According to revTPSS, VMo (Pm-3m, cubic) (1 + 1 superlattice) has a calculated energy gap of 0.00 eV. At the HSE06 level, Hf₄Zr (I4/m, tetragonal) (remark: without LO-TO splitting) shows a maximum zone-center phonon frequency (no LO-TO splitting) of 150 cm-1.